DFT results

| crystal | space group | functional | shear modulus [GPa] | Young's modulus [GPa] | Poisson ratio | density [g/cm³] | hydrostatic bulk modulus [GPa] | universal anisotropy index |
|---|---|---|---|---|---|---|---|---|
| C₁₄H₂₀N₆O₈S₂Zn | P1̄, triclinic | r²SCAN+rVV10 | 7.6 | 20.2 | 0.33 | 1.78 | 14.0 | 7.5 |
| Ag₂CrV₂S₆ | C2/m, monoclinic | r2SCAN | 17.1 | 46.7 | 0.37 | 4.26 | 57.0 | 22 |